First-principles data

interstitial O solute atom at the Σ27 asymmetric grain boundary of bcc Mo, (1 -4 1)/(-11 -4 5), 35.4°, MLFF-screened site, rank 36 out of 87 counting from the most stable, areal solute concentration 0.79 atoms/nm²; PBEsol + Landauer transport (remark: the same calculation in r2SCAN missed its lab check on pure metals' clean boundaries); solute-induced increase in specific grain boundary resistance: 0.048 fΩ m²; specific resistance (resistance × area): 0.957 fΩ m²; average reflection probability R for electrons incident from the (1 -4 1) grain: 55.0 %; average reflection probability R for electrons incident from the (-11 -4 5) grain: 54.3 %; Landauer conductance per unit area: 0.5712 ×10¹⁵ S/m²
W-doped (20-21)[1-210] symmetric tilt grain boundary in hcp Ru, on Ru sites, solute coverage 1.39 atoms/nm²; PBEsol + Landauer transport (remark: the same calculation in r2SCAN missed its lab check on pure metals' clean boundaries; may not be converged); solute-induced increase in specific grain boundary resistance: 0.057 fΩ m²; specific resistance (resistance × area): 0.529 fΩ m²; electron reflection coefficient R (mean): 44.2 %; Landauer conductance per unit area: 0.8343 ×10¹⁵ S/m²
B-doped Σ5 (210)[001] symmetric tilt grain boundary in fcc Cu, interstitial site, solute coverage 1.17 atoms/nm²; PBEsol + Landauer transport (remark: the same calculation in r2SCAN missed its lab check on pure metals' clean boundaries; may not be converged); solute-induced increase in specific grain boundary resistance: 0.022 fΩ m²; specific resistance (resistance × area): 0.161 fΩ m²; electron reflection coefficient R (mean): 15.7 %; Landauer conductance per unit area: 0.9771 ×10¹⁵ S/m²
P at the Σ5 (210)[001] symmetric tilt grain boundary in fcc Rh, interstitial, 3.1 solute atoms per nm²; LAK + Landauer transport (remark: the same calculation in r2SCAN missed its lab check on pure metals' clean boundaries; may not be converged); solute-induced increase in specific grain boundary resistance: 0.089 fΩ m²; specific resistance (resistance × area): 0.391 fΩ m²; electron reflection coefficient R (mean): 48.1 %; Landauer conductance per unit area: 1.231 ×10¹⁵ S/m²
interstitially F-doped Σ9 (221)[1-10] STGB in RuAl (structure type CsCl), 3.75 solutes per nm² of boundary; PBEsol + Landauer transport (remark: the same calculation in r2SCAN missed its lab check on pure metals' clean boundaries; may not be converged); solute-induced increase in specific grain boundary resistance: 0.461 fΩ m²; specific resistance (resistance × area): 1.28 fΩ m²; electron reflection coefficient R (mean): 63.8 %; Landauer conductance per unit area: 0.4989 ×10¹⁵ S/m²
H in an interstitial site of the Σ3 (112)[1-10] symmetric tilt boundary of CsCl-type NiAl, 4.98 solutes per nm² of boundary; PBEsol + Landauer transport (remark: the same calculation in r2SCAN missed its lab check on pure metals' clean boundaries); solute-induced increase in specific grain boundary resistance: 0.063 fΩ m²; specific resistance (resistance × area): 0.343 fΩ m²; electron reflection coefficient R (mean): 26.5 %; Landauer conductance per unit area: 0.7716 ×10¹⁵ S/m²